[ωB97M-V/SMD//B3LYP-D4] Sc-O bond breaking by H3PO4(aq) in Sc2O3 modeled as a ScCl2(H2O)-OSc(OH)2(H2O) cluster, 3 additional explicit H₂O, etchant at 1 mol L⁻¹, path starting with binding of the new group at the metal center (remark: this method missed its lab check; includes the metal's uptake of water; the metal may hold too few waters; forms with a further bridge, which can be much lower, were left out): electronic energy of the reactant complex relative to the separated reactants = -192.4 kJ/mol, electronic energy of the first transition state relative to the separated reactants (Sc-O forms) = -188.6 kJ/mol, electronic energy of the first intermediate relative to the separated reactants (with the bond whole and a new group other than water on the metal) = -252.4 kJ/mol, electronic energy of the second transition state relative to the separated reactants (H transfer) = -227.6 kJ/mol, electronic energy of the second intermediate relative to the separated reactants (with the bond whole and a new group other than water on the metal) = -227.3 kJ/mol, electronic energy of the third transition state relative to the separated reactants (Sc-O breaks) = -216.4 kJ/mol
[RPBE//rev-vdW-DF2] reaction HI* → H* + I* on Al/Ni-terminated NiAl(110) precovered with 7.5 I per nm², surface cell area 0.94 nm² (remark: not checked against measurements; the layer rearranges into a higher form than its reference, and a lower one may exist): reaction energy (each species adsorbed separately) = 0.34 eV